An N atom (in a molecule with no bond to the surface; bonded to H and 2 C) of intact adsorbed imidazole on Si(100)-(2×1):H,OH with one of each on every dimer and all OH along the same edge of the row (surface coverage 0.85 nm⁻²) was studied in r2SCAN+rVV10 (remark: the surface is metastable, as it has a lower form), where its d(N–H) equals 1.01 Å, its d_min(N–C) equals 1.35 Å, its d_max(N–C) equals 1.37 Å and its height h above the top non-H atom of the adsorbate-free slab equals 1.8 Å. Within r2SCAN+rVV10, an N atom (in C6H6N; bonded to H and C, and to 2 La of the surface) of the adsorbed product of the step OH* + aniline → NHPh* + H2O on hydroxylated hexagonal La₂O₃(0001) (10.0 OH/nm²) (surface coverage 0.83 nm⁻²) (remark: one of several forms of this termination; the surface is metastable, as it has a lower form; the product may have lower forms) is found to have a d(N–H) of 1.02 Å, a d(N–C) of 1.36 Å, a minimum adsorbate–substrate bond length d(N–La) of 2.61 Å, a distance from N to the farthest surface La atom bonded to it of 2.78 Å and a height h above the top non-H atom of the adsorbate-free slab of 0.2 Å. An N atom (in C2H10N3Si; bonded to H, N and Si) of the adsorbed product of the step N-SiH(NMe2)2* + N2H4 → N-SiH(NMe2)(NHNH2)* + HNMe2 (earlier: SiH(NMe2)3 binds at N-H and loses NMe2 as HNMe2) on β-Si₃N₄ (0001) facet functionalized with NH₂ at 6.0/nm² and NH at 6.0/nm² (surface coverage 0.67 nm⁻²) was studied in r2SCAN+rVV10 (remark: the product may have lower forms), where its d(N–H) equals 1.01 Å, its N–N bond length equals 1.44 Å, its d(N–Si) equals 1.73 Å and its height h above the top non-H atom of the adsorbate-free slab equals 1.9 Å. An N atom (bonded to 2 H and N, and to Ti of the surface) of intact adsorbed N2H4 on bare anatase TiO2(101) (coverage 0.86 per nm²) was studied in r2SCAN+rVV10, where its d(N–H) equals 1.02 Å, its N–N bond length equals 1.46 Å, its N–Ti(surf) bond length equals 2.22 Å and its height h above the top non-H atom of the adsorbate-free slab equals 1.4 Å. An N atom (in Cl3H2NTa; bonded to 2 H and Ta) of the adsorbed product of the step O-TaCl4* + NH3 → O-TaCl3(NH2)* + HCl (earlier: TaCl5 binds at O-H and loses Cl as HCl) on α-cristobalite SiO2(101) with 4.9 single silanols per nm² (coverage 0.61 per nm²) was studied in r2SCAN+rVV10 (remark: the product may have lower forms), where its d(N–H) equals 1.01 Å, its d(N–Ta) equals 1.93 Å and its height h above the top non-H atom of the adsorbate-free slab equals 2.4 Å.